{"formula": "cubic MoW3O8", "sg": "Pm-3m", "xc": "DFT-PBEsol", "aggregate shear-wave velocity V_S [km s⁻¹]": 3.973, "Debye temperature Θ_D from the average sound velocity [K]": 613.1}
{"formula": "monoclinic NaAlSnTe2Se2", "sg": "C2", "xc": "PET-OMat-S (machine-learned potential)", "aggregate shear-wave velocity V_S [km s⁻¹]": 1.431, "Debye temperature Θ_D from the average sound velocity [K]": 145.4}
{"formula": "SrYAuSTe2", "sg": "Cmcm", "xc": "DFT-PBEsol", "aggregate shear-wave velocity V_S [km s⁻¹]": 2.047, "Debye temperature Θ_D from the average sound velocity [K]": 227.7}
{"formula": "orthorhombic VAu", "sg": "Pmma", "xc": "DFT-PBEsol", "aggregate shear-wave velocity V_S [km s⁻¹]": 2.152, "Debye temperature Θ_D from the average sound velocity [K]": 293.7}
{"formula": "monoclinic Zr4Fe2Pt2Bi3Sb", "sg": "C2", "xc": "DFT-PBEsol", "aggregate shear-wave velocity V_S [km s⁻¹]": 2.355, "Debye temperature Θ_D from the average sound velocity [K]": 285.9}
{"formula": "Cu4TiTeS3", "sg": "Cm", "xc": "DFT-PBEsol", "aggregate shear-wave velocity V_S [km s⁻¹]": 2.650, "Debye temperature Θ_D from the average sound velocity [K]": 335.9}
{"formula": "monoclinic Sr2Pd2Au2Si3Ge", "sg": "C2", "xc": "PET-OMat-S (machine-learned potential)", "aggregate shear-wave velocity V_S [km s⁻¹]": 2.161, "Debye temperature Θ_D from the average sound velocity [K]": 265.6}
{"formula": "monoclinic Sr5MgSe4S2", "sg": "C2/m", "xc": "DFT-PBEsol", "aggregate shear-wave velocity V_S [km s⁻¹]": 2.662, "Debye temperature Θ_D from the average sound velocity [K]": 292.3}
{"formula": "La2Rh", "sg": "Pnnm", "xc": "hybrid DFT (HSE06)", "aggregate shear-wave velocity V_S [km s⁻¹]": 1.581, "Debye temperature Θ_D from the average sound velocity [K]": 164.1}
{"formula": "monoclinic NaLiZrSe3", "sg": "C2/m", "xc": "PET-OMAD-S (machine-learned potential)", "aggregate shear-wave velocity V_S [km s⁻¹]": 2.352, "Debye temperature Θ_D from the average sound velocity [K]": 277.6}
{"formula": "Sr4MgZnAl2In4", "sg": "P1", "xc": "PET-OMat-S (machine-learned potential)", "aggregate shear-wave velocity V_S [km s⁻¹]": 2.164, "Debye temperature Θ_D from the average sound velocity [K]": 234.0}
{"formula": "triclinic MgTl2SeSTe2", "sg": "P1", "xc": "DFT-PBEsol", "aggregate shear-wave velocity V_S [km s⁻¹]": 1.404, "Debye temperature Θ_D from the average sound velocity [K]": 148.2}
{"formula": "SnGe2SSeTe", "sg": "Cm", "xc": "MACE-MPA-0 (machine-learned potential)", "aggregate shear-wave velocity V_S [km s⁻¹]": 1.496, "Debye temperature Θ_D from the average sound velocity [K]": 165.6}
{"formula": "rhombohedral InAl5P6", "sg": "R3", "xc": "DFT-PBEsol", "aggregate shear-wave velocity V_S [km s⁻¹]": 3.828, "Debye temperature Θ_D from the average sound velocity [K]": 459.2}
{"formula": "rhombohedral Pd2PtTe3Se3", "sg": "R3", "xc": "MACE-MPA-0 (machine-learned potential)", "aggregate shear-wave velocity V_S [km s⁻¹]": 1.587, "Debye temperature Θ_D from the average sound velocity [K]": 185.3}
{"formula": "monoclinic RbK2Cu3Cl6", "sg": "C2/m", "xc": "DFT-PBEsol", "aggregate shear-wave velocity V_S [km s⁻¹]": 0.800, "Debye temperature Θ_D from the average sound velocity [K]": 81.59}